According to r²SCAN, Si-site Be neighboring Si-site P (Be_Si–P_Si) in 4H-SiC in P6₃mc (energetically preferred configuration in each charge state) (remark: not checked against measurements) has a relaxation volume of the defect with charge -1, electron chemical potential at the VBM of -3.6 Å³, a charge-state -1 relaxation volume, Fermi level pinned to the conduction band edge of -3.9 Å³, a strain derivative of the defect formation energy, dE_f/dε, for biaxial tension in the (001) plane, q = -1, E_F at the VBM of 129 meV/%, a minimum ∂E_form/∂ε over orientations, uniaxial tension along [100] with lateral relaxation, charge state -1, Fermi level at E_v of 48 meV/% and a maximum strain derivative of the defect formation energy over orientations, uniaxial tension along [100], charge state -1, Fermi level at the VBM of 53 meV/%. At the HSE06 level, a S interstitial defect (Sᵢ) in theta-Al₂O₃ (minimum-energy geometry along the jump path) (remark: not checked against measurements) shows a defect relaxation volume for q = 0 of 16.0 Å³.